With optB88-vdW on rev-vdW-DF2 geometries, we obtain for an ordered monolayer of the phosphonic acid C8H19O3P (R-PO(OH)2 → RPO3H* + ½ H2, R = octyl) on unmodified platinum (111) (remark: not checked against measurements; a small difference, which magnifies errors; at one density or more, includes a rearrangement of the surface) a grafting energy per additional molecule between grafting densities of 3.75 and 4.28 nm⁻² (negative = favourable) of -1.5 eV and a grafting energy per additional molecule between grafting densities of 4.28 and 5.00 nm⁻² (negative = favourable) of -2.0 eV. With rev-vdW-DF2, we obtain for an ordered monolayer of the thiol C7H8S (R-SH → RS* + H*, R = benzyl, H* on a surface anion) on unmodified AlN (10-10) surface (remark: not checked against measurements; a small difference, which magnifies errors) a grafting energy per additional molecule between grafting densities of 2.59 and 3.24 nm⁻² (negative = favourable) of -2.9 eV and a grafting energy per additional molecule between grafting densities of 3.24 and 4.32 nm⁻² (negative = favourable) of -3.1 eV.